Calculations on a neutral Hf vacancy (site 4 of 4) in Hf4Se7Te (P3m1) (36-atom cell) with optB88-vdW yield a density of states within about 0.4 eV of the Fermi level of 0.326 states/eV per atom.
Calculations on the Cs$_{2}$CuBrCl$_{6}$(100) surface (I4/mmm, tetragonal) (15.0 Å film) with DFT (PBEsol) yield a surface energy of 0.11 J/m².
Calculations on GaAlAsSb (Pmc2$_{1}$, orthorhombic) with hybrid DFT (HSE06) yield a formation energy of -0.37 eV per atom.
Calculations on a neutral Na-on-Ti antisite (NaTi) in NaTi$_{2}$Cl$_{6}$ (P-31m, trigonal) (27-atom cell) with GW (G0W0 from r2SCAN) yield a computed widest gap near the Fermi level of 3.378 eV.